r2SCAN meta-GGA gives the Sn–vacancy pair moving on the Nb sublattice in body-centered cubic Nb (path: the lowest for long-range travel) (remark: a rival form or path lies close; an unconfirmed saddle; the same calculation in PBEsol missed its lab check) a migration volume (positive if pressure raises the barrier) of 0.5 Å³, a slope of the migration barrier with tensile biaxial strain in the (110) plane (minimum over orientations) of -77 meV/%, a slope of the migration barrier with tensile biaxial strain in the (110) plane (maximum over orientations) of 52 meV/%, a slope of the migration barrier with tensile strain under uniaxial stress along [100] (minimum over orientations) of -23 meV/% and a slope of the migration barrier with tensile strain under uniaxial stress along [100] (maximum over orientations) of 9 meV/%.
RPBE predicts that the In–vacancy pair moving on the Zr sublattice in rock-salt ZrN (path: the lowest for long-range travel) (remark: a rival form or path lies close; not checked against measurements) has a migration volume (positive if pressure raises the barrier) of 8.9 Å³, a slope of the migration barrier with tensile biaxial strain in the (001) plane (minimum over orientations) of -255 meV/%, a slope of the migration barrier with tensile biaxial strain in the (001) plane (maximum over orientations) of -182 meV/%, a slope of the migration barrier with tensile strain under uniaxial stress along [100] (minimum over orientations) of -105 meV/% and a slope of the migration barrier with tensile strain under uniaxial stress along [100] (maximum over orientations) of -45 meV/%.
DFT (PBEsol) gives the Pd–vacancy pair moving on the Ni sublattice in fcc Ni (path: the lowest for long-range travel) (remark: a rival form or path lies close; the same calculation in RPBE missed its lab check) a migration volume (positive if pressure raises the barrier) of 1.1 Å³, a slope of the migration barrier with tensile biaxial strain in the (111) plane (minimum over orientations) of -54 meV/%, a slope of the migration barrier with tensile biaxial strain in the (111) plane (maximum over orientations) of 11 meV/%, a slope of the migration barrier with tensile strain under uniaxial stress along [100] (minimum over orientations) of -90 meV/% and a slope of the migration barrier with tensile strain under uniaxial stress along [100] (maximum over orientations) of 39 meV/%.
HSE06 hybrid DFT predicts that migration of the Ni interstitial in alpha-CaF2 (path: the lowest for long-range travel, charge +2) (remark: a rival form or path lies close; not checked against measurements) has a migration volume (positive if pressure raises the barrier) of 12.6 Å³.
r2SCAN meta-GGA predicts that the C–vacancy pair moving on the N sublattice in theta-TaN (P-6m2, No. 187) (path: the lowest for long-range travel within one plane) (remark: a rival form or path lies close; not checked against measurements) has a migration volume (positive if pressure raises the barrier) of 2.4 Å³, a slope of the migration barrier with tensile biaxial strain in the (001) plane of -226 meV/%, a slope of the migration barrier with tensile strain under uniaxial stress along [100] (minimum over orientations) of -145 meV/% and a slope of the migration barrier with tensile strain under uniaxial stress along [100] (maximum over orientations) of -12 meV/%.
DD-r2SCAN gives migration of the vanadium interstitial in m-ZrO2 (path: the lowest for long-range travel along one line, charge +2) (remark: a rival form or path lies close; not checked against measurements) a migration volume (positive if pressure raises the barrier) of 10.7 Å³.
DFT (PBEsol) gives Cr migration by the interstitial mechanism in Si2N2O (Cmc21) (path: the lowest for long-range travel along one line, charge +2) (remark: a rival form or path lies close; not checked against measurements) a migration volume (positive if pressure raises the barrier) of -0.1 Å³.
DFT (PBEsol) gives Br migration by the interstitial mechanism in ZrSiO4 (I41/amd) (path: the lowest for long-range travel along one line, charge +1) (remark: a rival form or path lies close; not checked against measurements) a migration volume (positive if pressure raises the barrier) of 3.5 Å³, a slope of the migration barrier with tensile biaxial strain in the (001) plane of -118 meV/%, a slope of the migration barrier with tensile strain under uniaxial stress along [100] (minimum over orientations) of -176 meV/% and a slope of the migration barrier with tensile strain under uniaxial stress along [100] (maximum over orientations) of 64 meV/%.
r2SCAN meta-GGA gives migration of the Au interstitial in zinc-blende AlAs (path: the lowest for long-range travel, charge +1) (remark: a rival form or path lies close; not checked against measurements) a migration volume (positive if pressure raises the barrier) of -3.4 Å³, a slope of the migration barrier with tensile biaxial strain in the (001) plane of 17 meV/%, a slope of the migration barrier with tensile strain under uniaxial stress along [110] (minimum over orientations) of 5 meV/% and a slope of the migration barrier with tensile strain under uniaxial stress along [110] (maximum over orientations) of 11 meV/%.
HSE06 hybrid DFT gives the Se–vacancy pair moving on the As sublattice in cubic GaAs (path: the lowest for long-range travel, charge -2) (remark: a rival form or path lies close; the same calculation in r2SCAN missed its lab check) a migration volume (positive if pressure raises the barrier) of -11.1 Å³, a slope of the migration barrier with tensile biaxial strain in the (001) plane (minimum over orientations) of -32 meV/%, a slope of the migration barrier with tensile biaxial strain in the (001) plane (maximum over orientations) of 136 meV/%, a slope of the migration barrier with tensile strain under uniaxial stress along [110] (minimum over orientations) of -99 meV/% and a slope of the migration barrier with tensile strain under uniaxial stress along [110] (maximum over orientations) of 160 meV/%.
r2SCAN meta-GGA gives the Be–vacancy pair moving on the Y sublattice in cubic Y2O3 (Ia-3, No. 206) (path: the lowest for long-range travel, charge -4) (remark: the pair may not be bound; a rival form or path lies close; not checked against measurements) a migration volume (positive if pressure raises the barrier) of 2.5 Å³, a slope of the migration barrier with tensile biaxial strain in the (001) plane (minimum over orientations) of -155 meV/%, a slope of the migration barrier with tensile biaxial strain in the (001) plane (maximum over orientations) of 98 meV/%, a slope of the migration barrier with tensile strain under uniaxial stress along [110] (minimum over orientations) of -108 meV/% and a slope of the migration barrier with tensile strain under uniaxial stress along [110] (maximum over orientations) of 53 meV/%.
DFT (PBEsol) predicts that Sc migration by the vacancy mechanism in zinc-blende GaP (F-43m) (path: the lowest for long-range travel, on Ga's site, paired with a vacancy of Ga, charge -3) (remark: a rival form or path lies close; not checked against measurements) has a migration volume (positive if pressure raises the barrier) of -0.7 Å³, a slope of the migration barrier with tensile biaxial strain in the (001) plane (minimum over orientations) of -40 meV/%, a slope of the migration barrier with tensile biaxial strain in the (001) plane (maximum over orientations) of 67 meV/%, a slope of the migration barrier with tensile strain under uniaxial stress along [110] (minimum over orientations) of -30 meV/% and a slope of the migration barrier with tensile strain under uniaxial stress along [110] (maximum over orientations) of 70 meV/%.
r2SCAN meta-GGA predicts that the S–vacancy pair moving on the Si sublattice in 4H-SiC (path: the lowest for long-range travel within one plane, charge +1) (remark: a rival form or path lies close; not checked against measurements) has a migration volume (positive if pressure raises the barrier) of 7.8 Å³.
DFT (PBEsol) gives the In–vacancy pair moving on the Be sublattice in wurtzite BeO (P6_3mc, No. 186) (path: the lowest for long-range travel within one plane, charge -1) (remark: a rival form or path lies close; not checked against measurements) a migration volume (positive if pressure raises the barrier) of 2.7 Å³, a slope of the migration barrier with tensile biaxial strain in the (001) plane of -92 meV/%, a slope of the migration barrier with tensile strain under uniaxial stress along [100] (minimum over orientations) of -77 meV/% and a slope of the migration barrier with tensile strain under uniaxial stress along [100] (maximum over orientations) of -3 meV/%.
RPBE predicts that the Ag–vacancy pair moving on the Pt sublattice in face-centered cubic Pt (path: the lowest for long-range travel) (remark: a rival form or path lies close; the same calculation in PBEsol missed its lab check) has a migration volume (positive if pressure raises the barrier) of 2.7 Å³, a slope of the migration barrier with tensile biaxial strain in the (111) plane (minimum over orientations) of -54 meV/%, a slope of the migration barrier with tensile biaxial strain in the (111) plane (maximum over orientations) of -4 meV/%, a slope of the migration barrier with tensile strain under uniaxial stress along [100] (minimum over orientations) of -82 meV/% and a slope of the migration barrier with tensile strain under uniaxial stress along [100] (maximum over orientations) of 43 meV/%.